First-principles data

ordered TiTa1.5Nb0.5 [P2_1/m] by r2SCAN meta-GGA => mean Bader charge (Ti) 0.90 e, mean Bader charge (Ta) -0.50 e, mean Bader charge (Nb) -0.30 e
ordered ScRu2Ga0.5Al0.5 [P4/mmm] by r2SCAN meta-GGA => volume 14.8 Å³ per atom
NiPd2Pt [C2/m] by r2SCAN meta-GGA => states at the Fermi level per eV per atom of its element (Ni 3d) 0.62, states at the Fermi level per eV per atom of its element (Pd 4d) 0.83, states at the Fermi level per eV per atom of its element (Pt 5d) 0.89
ordered Cd0.5Zn0.5Te0.25Se0.75 [C2] by r2SCAN+rVV10 shifted to the HSE06 gap => refractive index at long wavelengths 2.56, electronic permittivity 6.53, refractive index at 589 nm 2.83, birefringence at long wavelengths 0.026, birefringence at 589 nm 0.023, onset of direct absorption at 1 per μm 1.85 eV
As12CeOs4 [Im-3] by r2SCAN meta-GGA => log moment slope with log volume 1.67, hydrostatic bulk modulus 145 GPa
Au3La2RhZn4 [P-4m2] by r2SCAN meta-GGA => mean Bader charge (La) 1.65 e, mean Bader charge (Rh) -0.66 e, mean Bader charge (Au) -1.15 e, mean Bader charge (Zn) 0.20 e
Cu2EuNbO8Sr2 [I4/mcm] by r2SCAN meta-GGA => nearest neighbours (Cu–O) 1.94 Å, nearest neighbours (Nb–O) 1.95 Å, nearest neighbours (Eu–O) 2.44 Å, nearest neighbours (Sr–O) 2.72 Å
Br12Cs3Sn4 [Im-3m] by r2SCAN+rVV10 => states at the Fermi level 0.13 per eV per atom
Ca2Rh5AlB2 [P4/mbm] by r2SCAN meta-GGA => mean Bader basin volume (Ca) 11.1 Å³, mean Bader basin volume (Rh) 18.5 Å³, mean Bader basin volume (Al) 7.8 Å³, mean Bader basin volume (B) 7.7 Å³
Nb4FeBi2 [I4/mcm] by r2SCAN meta-GGA => plasma frequency 1.70 eV, rms Fermi velocity 2.28 ×10⁵ m/s, resistivity times mean free path 43.2 ×10⁻¹⁶ Ω m², lowest plasma frequency 1.26 eV, highest plasma frequency 2.35 eV, resistivity times mean free path along best axis 26.7 ×10⁻¹⁶ Ω m²
C8H4Cl2S8 [C2/m] by r2SCAN+rVV10 => nearest neighbours (C–H) 1.09 Å, nearest neighbours (C–C) 1.38 Å, nearest neighbours (C–S) 1.71 Å, nearest neighbours (H–Cl) 2.35 Å, nearest neighbours (S–Cl) 2.96 Å
MnScInS3 [Pnma] by r2SCAN meta-GGA => electron mass (along b) 0.45 m_e, electron mass (along a) 1.7 m_e, electron mass (along c) 10 m_e
PtSnTb [Pnma] by r2SCAN meta-GGA => colour CIELAB (L*) 72, colour CIELAB (a*) 3, colour CIELAB (b*) 4, colour CIELAB (C*) 5
Ge2MgO6Sr [C2/c] by r2SCAN meta-GGA => electron density of states mass 0.42 m_e, effective density of conduction states at 300 K 6.9e+18 per cm³, distance to the next conduction band 1.61 eV, hole mass 3.5 m_e, hole density of states mass 3.5 m_e, effective density of valence states at 300 K 1.6e+20 per cm³
Rb2NaEuF6 [I4/m] by HSE06 hybrid DFT => calculated band gap 5.21 eV
AgBr5GeK2 [Cmc2_1] by r2SCAN+rVV10 => distance to the next valence band 0.08 eV
AgInRhY [F-43m] by r2SCAN meta-GGA => electrons per atom (filled shells, Y 4d) 2.1, band centre from the Fermi level (filled shells, Y 4d) -2.59 eV, electrons per atom (filled shells, Rh 4d) 8.5, band centre from the Fermi level (filled shells, Rh 4d) -1.97 eV, electrons per atom (filled shells, Ag 4d) 9.7, band centre from the Fermi level (filled shells, Ag 4d) -5.50 eV
Ba7Cl4CoO21V6 [Cmcm] by r2SCAN+U => magnetic moment 0.08 μB per atom
antiperovskite Co3NZn by r2SCAN meta-GGA (remark: metallic, and in good metals electrons carry most of the heat) => bulk over shear modulus 1.99, longitudinal sound speed 6.64 km/s, transverse sound speed 3.64 km/s, mean sound speed 4.06 km/s, Debye temperature 556 K, minimum lattice thermal conductivity 1.6 W/(m K)
BiIn2Zn [R3m] by r2SCAN+rVV10 => interband ε2 (3 eV) 13, interband ε2 (5 eV) 3.5
Br8HgK3Rb3 [R-3m] by r2SCAN+rVV10 => energy above hull 35 meV/atom, cohesive energy 2.87 eV/atom, density 3.47 g/cm³, formation energy with spin-orbit coupling -1.671 eV/atom
Gd2Co7-type La2Ni7 by r2SCAN meta-GGA => mean Bader charge (La) 1.29 e, mean Bader charge (Ni) -0.37 e
Ba3CuSi2 [Pnma] by r2SCAN meta-GGA => resistivity times mean free path along worst axis 274 ×10⁻¹⁶ Ω m²
Au3Ba3In8 [C2/m] by r2SCAN meta-GGA => volume 27.2 Å³ per atom
LaN3TaZr [P2_1/m] by r2SCAN meta-GGA => field gradient Vzz (La) -9.99 ×10²¹ V/m², field gradient's asymmetry (La) 0.29, quadrupole coupling size (La) 49.7 MHz, highest NQR line (La) 10.6 MHz, field gradient Vzz (Zr) -3.93 ×10²¹ V/m², field gradient's asymmetry (Zr) 0.91
InRhSn3 [C2/m] by r2SCAN meta-GGA => absorption of a small sphere in water (400 to 700 nm) 11 μm²/μm³, absorption of a small sphere in water (700 to 1350 nm) 3.3 μm²/μm³
Ca2CoNPd [P4/mmm] by r2SCAN meta-GGA => shear modulus 44.7 GPa, Young's modulus 114 GPa, Poisson ratio 0.27, density 4.89 g/cm³, hydrostatic bulk modulus 79.5 GPa, universal anisotropy index 1.3
BaCaCdSe3 [Cmcm] by HSE06 hybrid DFT => calculated band gap 2.74 eV
Cu2ZrSe2S [C2/m] by r2SCAN meta-GGA => band centre from the valence band top (filled shells, S 3p) -3.49 eV
Br7Cs3Mn [P4/mbm] by r2SCAN+U+rVV10 => field gradient Vzz (Mn) -1.44 ×10²¹ V/m², field gradient's asymmetry (Mn) 0.13, quadrupole coupling size (Mn) 11.5 MHz, highest NQR line (Mn) 3.45 MHz
Ca2IrAu [P4/mmm] by r2SCAN meta-GGA => absorption of a small sphere in water (400 to 700 nm) 26 μm²/μm³, absorption of a small sphere in water (700 to 1350 nm) 4.5 μm²/μm³
L12 Ni3Sn by r2SCAN meta-GGA => reflectance (450 nm) 47 %, reflectance (550 nm) 65 %, reflectance (633 nm) 71 %, reflectance (650 nm) 71 %